Calculated properties

Calculations on MgCoGe in #129 with HSE yield a calculated band gap of 0.0 eV.
With GGA-PBEsol, we obtain for halite (NaCl) a calculated band gap of 5.0 eV. As measured, NaCl (Fm-3m) has a band gap of 8.77 eV (direct).